| Formula | Space group | System | Method | Remark | Result |
|---|---|---|---|---|---|
| Zr3NiCu2Al3 | P-62m, #189 | (10-10) surface plane, 5.6 Å thick layer | BEEF-vdW | - | E_vac − E_F 3.54 eV |
| CsRb2MgBr5 | Immm, #71 | neutral rubidium on the cesium site (Rb_Cs), 36 atoms per supercell | rVV10 | - | calculated widest DOS gap near the Fermi level E_F 3.334 eV; calculated occupied-unoccupied gap 3.334 eV |
| In3AlN2As2 | Cm | - | PET-MAD-S 1.6 (machine-learned potential) | - | atomic volume 19.8 Å³/atom |
| Rb4In2S5 | P-1, #2 | mercury dopant on an indium site (Hg_In) (site 2 of 2), 1 out of 8 | HSE06 | - | calculated widest DOS gap near the Fermi level E_F 2.532 eV; calculated occupied-unoccupied gap 0.490 eV; total spin moment per cell 1 Bohr magnetons; largest on-site spin moment 0.247 Bohr magnetons |
| MgS | Pmmn | Bi substituting for Mg (site 2 of 2), 1 in 24 | PBEsol+D3 | - | total spin moment per cell 1 Bohr magnetons; largest on-site spin moment 0.241 Bohr magnetons |
| BaRhPtIn2 | P4/nmm, #129 | - | PET-OMat-S (machine-learned potential) | - | bulk modulus K 69 GPa |
| RaAg2SnSe4 | I222, #23 | neutral selenium on the tin site (Se_Sn), 32 atoms per supercell | r²SCAN | - | calculated widest DOS gap near the Fermi level E_F 0.682 eV; calculated occupied-unoccupied gap 0.682 eV |
| Hf2Zr2Zn2In5 | Pm, #6 | - | rVV10 | doubtful: it includes the strain energy of another functional's geometry | excess enthalpy over a mechanical mixture of P2/m Zr4Zn2In5 and P2/m Hf4Zn2In5 0.010 meV atom⁻¹ |
| Mg2ZnO3 | Cmmm, #65 | (010) surface plane, 19.1 Å thick layer | LDA | - | CBM depth below vacuum 3.19 eV |
| BaMnS2O8 | P321 | - | r²SCAN+rVV10 | - | largest on-site spin moment 4.442 Bohr magnetons |
| L21-TiNi2Al | - | (110) surface plane, 4.1 Å thick layer | r²SCAN | - | surface energy per unit area 2.01 J/m2 |
| Tl4SSe | C2/m, #12 | (010) surface plane, 4.4 Å thick layer | vdW-DF2 | doubtful: it includes the strain energy of another functional's geometry | surface energy per unit area 0.27 J/m2 |